Computed values

PBE+D2 run on geikielite (MgTiO3) (space group R-3) finished: computed minimum direct energy gap = 3.664 eV [measured: band gap 3.7 eV (298 K)]
HSE06@PBE run on MgSnGe2O7 (space group C2) finished: computed minimum direct energy gap = 4.540 eV
HSE06@PBE run on SiC (silicon carbide) (space group P3m1), +3% uniaxial strain along [0001] finished: computed minimum direct energy gap = 3.908 eV [measured: unstrained SiC (3C, F-43m): smallest direct gap 6.0 eV (298 K)]
PBE0@PBE run on Cd2Zn2S3Se (space group P3m1), +3% biaxial strain in the (0001) plane finished: computed minimum direct energy gap = 2.918 eV
PW91 run on SrCaZr2O6 (space group P4/mmm) finished: computed minimum direct energy gap = 3.641 eV
r²SCAN run on LuBiAl2O6 (space group Fm-3m), on the lattice of LuYAl2O6 finished: computed minimum direct energy gap = 3.202 eV
PBE+D3(BJ) run on LiPNF (space group R3m) finished: computed minimum direct energy gap = 2.170 eV
HSE06@PBE run on LiSbO2 (space group Pmma), +3% biaxial strain in the (001) plane finished: computed minimum direct energy gap = 2.925 eV
HSEsol run on TiS2 (titanium disulfide), 2D sheet finished: computed minimum direct energy gap = 1.031 eV
revTPSS run on beta-tungsten disilicide (remark: doubtful: the gap is so narrow that the bands may be crossed or inverted) finished: computed minimum direct energy gap = 0.712 eV
PBE0@PBE run on MgCdS2 (space group P3m1), -2% uniaxial strain along [11-20] finished: computed minimum direct energy gap = 3.628 eV
GFN1-xTB (tight binding) run on HfCSi4N8 (space group Pm) finished: computed minimum direct energy gap = 1.546 eV